Simulation summary

Y_i in diamond cubic silicon (Fd-3m, No. 227) (charge 0, spin 3/2, about Td symmetry, nucleus: Si with 4 Si at 2.30 to 2.35 Å, 4.86 Å from the atom with the most spin, mean of 4 alike) was studied in r²SCAN on HSE06 geometries (remark: the ground state is unsure; probably depends on the cell's size; the isotropic part lacks core polarization), where its isotropic ²⁹Si hyperfine coupling a equals -6.09 MHz and its axial ²⁹Si hyperfine coupling b (A∥ = a + 2b) equals 0.15 MHz.